First-principles data

When the (110) surface plane of B2 OsTi (film 10.8 angstroms in thickness) is calculated with PBE, the DOS near E<sub>F</sub> (about ±0.2 eV) is 0.625 states/eV per atom.
When the (001) surface of Pd4Se [P-421c] (5.6 Å film) is calculated with LDA, the DOS near E<sub>F</sub> (about ±0.2 eV) is 0.826 states/eV per atom.